Simulation summary

Calculations on non-crystalline aluminum magnesium phosphorus oxide (Mg/(Al+Mg+P) = 0.18, P/(Al+Mg+P) = 0.14) with DFT (r2SCAN) (remark: a learned potential made the glass) yield a low-frequency dielectric constant of 7.97.
Calculations on amorphous Hf69Ti31 oxide with r2SCAN+rVV10 (remark: a learned potential made the glass) yield a volumetric mass density of 7.787 g/cc, a Young's modulus of 145 GPa, a mean cation coordination number of 6.17, an average distance between bonded atoms of 2.060 Å and a formation energy per atom of -3.60 eV/atom.